First-principles data

compound; space group; theory; remark; result; observed
Ag2TaNbO6; R3; r2SCAN meta-GGA; -; "G_VRH 44.08 GPa; isotropic Young's modulus in the Voigt–Reuss–Hill (VRH) scheme 121.3 GPa; elastic stiffness c11 241.2 GPa; elastic stiffness c12 131.2 GPa; elastic stiffness c13 118.6 GPa; elastic stiffness c33 243.3 GPa"; -
ScGaIn2O6; #146; MACE-MPA-0 (machine-learned potential); -; "G_VRH 70.48 GPa; isotropic Young's modulus in the Voigt–Reuss–Hill (VRH) scheme 184.9 GPa; frequency of the highest optical mode at Γ in the computed cell 612.4 1/cm; mixing energy relative to ScInO3 and GaInO3 in the R3c structure 8.343 meV atom⁻¹"; -
Zn2Ge2AsP3; #5; PET-OMat-S (machine-learned potential); -; "G_VRH 46.23 GPa; isotropic Young's modulus in the Voigt–Reuss–Hill (VRH) scheme 113.4 GPa; frequency of the highest optical mode at Γ in the computed cell 365.1 1/cm; mixing energy relative to ZnGeAs2 and ZnGeP2 in the I-42d structure 4.774 meV atom⁻¹; Hill-averaged Poisson ratio 0.227; longitudinal wave speed cL in a polycrystal 5.486 km/s"; -
HfNF; #2; PET-MAD-S 1.6 (machine-learned potential); -; "G_VRH 47.02 GPa; isotropic Young's modulus in the Voigt–Reuss–Hill (VRH) scheme 124.1 GPa; Hill-averaged Poisson ratio 0.319; longitudinal wave speed cL in a polycrystal 4.524 km/s; transverse wave speed cT in a polycrystalline solid 2.330 km/s; ΘD (elastic) 326.1 K"; -
CsAlS2; #227; DFT (PBE); -; "G_VRH 12.77 GPa; isotropic Young's modulus in the Voigt–Reuss–Hill (VRH) scheme 34.43 GPa; elastic stiffness c11 44.63 GPa; elastic stiffness c12 34.30 GPa; elastic stiffness c44 23.03 GPa; frequency of the highest optical mode at Γ in the computed cell 486.3 1/cm"; -
SnGeSi4O12; C2; rigid-ion Morse (force field); -; "G_VRH 21.94 GPa; isotropic Young's modulus in the Voigt–Reuss–Hill (VRH) scheme 51.55 GPa; frequency of the highest optical mode at Γ in the computed cell 1063 1/cm; Hill-averaged Poisson ratio 0.175; longitudinal wave speed cL in a polycrystal 4.150 km/s; transverse wave speed cT in a polycrystalline solid 2.606 km/s"; -
Ag3Cd3Sn2; #25; PET-OMat-S (machine-learned potential); -; "G_VRH 8.80 GPa; isotropic Young's modulus in the Voigt–Reuss–Hill (VRH) scheme 24.95 GPa"; -
Cu; Fm-3m; MEAM (force field); -; "G_VRH 51.52 GPa; isotropic Young's modulus in the Voigt–Reuss–Hill (VRH) scheme 137.9 GPa; elastic stiffness c11 176.4 GPa; elastic stiffness c12 125.3 GPa; elastic stiffness c44 82.09 GPa; Hill-averaged Poisson ratio 0.339"; shear modulus 46 GPa (298 K, annealed), Young's modulus 120 GPa (fcc), C11 170 GPa (fcc, single crystal, listed beside 0 K calculations), C12 122.1 GPa (fcc), C44 75.8 GPa (fcc, single crystal, 298 K), Poisson's ratio 0.33 (fcc, polycrystal)
Ti3Pt2NiGe3; I-4m2; MACE-MPA-0 (machine-learned potential); -; "G_VRH 53.58 GPa; isotropic Young's modulus in the Voigt–Reuss–Hill (VRH) scheme 143.7 GPa; elastic stiffness c11 224.2 GPa; elastic stiffness c12 99.00 GPa; elastic stiffness c13 127.5 GPa; elastic stiffness c33 202.5 GPa"; -
CdAuP3; #12; SevenNet-l3i5 (machine-learned potential); -; "G_VRH 13.44 GPa; isotropic Young's modulus in the Voigt–Reuss–Hill (VRH) scheme 37.61 GPa; frequency of the highest optical mode at Γ in the computed cell 344.0 1/cm; Hill-averaged Poisson ratio 0.400; longitudinal wave speed cL in a polycrystal 3.523 km/s; transverse wave speed cT in a polycrystalline solid 1.439 km/s"; -
Mo2Se3Te; Cm; PET-OMat-S+D3(BJ) (machine-learned potential); -; "G_VRH 34.24 GPa; isotropic Young's modulus in the Voigt–Reuss–Hill (VRH) scheme 85.62 GPa; Hill-averaged Poisson ratio 0.251"; -
Ga3Al2PAs4; Cm; GFN1-xTB (tight binding); -; "G_VRH 31.08 GPa; isotropic Young's modulus in the Voigt–Reuss–Hill (VRH) scheme 79.97 GPa; frequency of the highest optical mode at Γ in the computed cell 388.2 1/cm"; -
Nb6AsP5; #44; SevenNet-l3i5 (machine-learned potential); -; "G_VRH 97.80 GPa; isotropic Young's modulus in the Voigt–Reuss–Hill (VRH) scheme 248.8 GPa"; -
TiPtSiGe; Pmc21; PET-OMAD-S (machine-learned potential); doubtful: it relaxed to a cell whose proportions differ from the given one's by over 8%; "G_VRH 60.85 GPa; isotropic Young's modulus in the Voigt–Reuss–Hill (VRH) scheme 160.5 GPa; Hill-averaged Poisson ratio 0.319; longitudinal wave speed cL in a polycrystal 4.975 km/s; transverse wave speed cT in a polycrystalline solid 2.566 km/s; ΘD (elastic) 343.5 K"; -
Pd5Pt3Ge4Si4; Cm; PET-OMAD-S (machine-learned potential); -; "G_VRH 56.29 GPa; isotropic Young's modulus in the Voigt–Reuss–Hill (VRH) scheme 150.7 GPa; frequency of the highest optical mode at Γ in the computed cell 383.7 1/cm; mixing energy relative to Pd2GeSi and Pt2GeSi in the Pmn21 structure -12.56 meV atom⁻¹"; -
Hg4S2SeTe; #8; MACE-MPA-0 (machine-learned potential); -; "G_VRH 13.14 GPa; isotropic Young's modulus in the Voigt–Reuss–Hill (VRH) scheme 35.54 GPa; Hill-averaged Poisson ratio 0.352; longitudinal wave speed cL in a polycrystal 2.816 km/s; transverse wave speed cT in a polycrystalline solid 1.344 km/s; ΘD (elastic) 143.9 K"; -
Li2GaInO4; #20; SevenNet-l3i5 (machine-learned potential); -; "G_VRH 28.94 GPa; isotropic Young's modulus in the Voigt–Reuss–Hill (VRH) scheme 76.43 GPa; frequency of the highest optical mode at Γ in the computed cell 655.1 1/cm"; -
Ni2AuInBi; P3m1; SevenNet-0 (machine-learned potential); -; "G_VRH 17.47 GPa; isotropic Young's modulus in the Voigt–Reuss–Hill (VRH) scheme 49.38 GPa; elastic stiffness c11 132.8 GPa; elastic stiffness c12 100.5 GPa; elastic stiffness c13 73.49 GPa; elastic stiffness c33 109.3 GPa"; -
MgZnO2; P-4m2; SevenNet-0 (machine-learned potential); -; "G_VRH 42.45 GPa; isotropic Young's modulus in the Voigt–Reuss–Hill (VRH) scheme 114.0 GPa; elastic stiffness c11 199.1 GPa; elastic stiffness c12 57.15 GPa; elastic stiffness c13 107.1 GPa; elastic stiffness c33 144.3 GPa"; -
In3Sn2; #12; PET-OMAD-S (machine-learned potential); doubtful: it relaxed to a cell whose proportions differ from the given one's by over 8%; "G_VRH 6.71 GPa; isotropic Young's modulus in the Voigt–Reuss–Hill (VRH) scheme 19.19 GPa"; -
Bi2Se2IBr; Pmn21; PET-OMAD-S (machine-learned potential); -; "G_VRH 7.51 GPa; isotropic Young's modulus in the Voigt–Reuss–Hill (VRH) scheme 19.57 GPa; frequency of the highest optical mode at Γ in the computed cell 181.9 1/cm; Hill-averaged Poisson ratio 0.303; longitudinal wave speed cL in a polycrystal 1.943 km/s; transverse wave speed cT in a polycrystalline solid 1.033 km/s"; -
GaAl5AsP5; #25; PET-OMAD-S (machine-learned potential); -; "G_VRH 41.43 GPa; isotropic Young's modulus in the Voigt–Reuss–Hill (VRH) scheme 105.8 GPa; frequency of the highest optical mode at Γ in the computed cell 446.6 1/cm; mixing energy relative to GaAl5As6 and GaAl5P6 in the Pmm2 structure 3.600 meV atom⁻¹"; -
CoNiB; #46; PET-OMat-S (machine-learned potential); -; "G_VRH 104.7 GPa; isotropic Young's modulus in the Voigt–Reuss–Hill (VRH) scheme 276.5 GPa; Hill-averaged Poisson ratio 0.320; longitudinal wave speed cL in a polycrystal 6.955 km/s; transverse wave speed cT in a polycrystalline solid 3.576 km/s; ΘD (elastic) 580.1 K"; -
AlInSb2; P-4m2; DFT (PBE); -; "G_VRH 23.77 GPa; isotropic Young's modulus in the Voigt–Reuss–Hill (VRH) scheme 60.27 GPa; mixing energy relative to InSb and AlSb in the F-43m structure 11.60 meV atom⁻¹; Hill-averaged Poisson ratio 0.268; longitudinal wave speed cL in a polycrystal 3.936 km/s; transverse wave speed cT in a polycrystalline solid 2.217 km/s"; -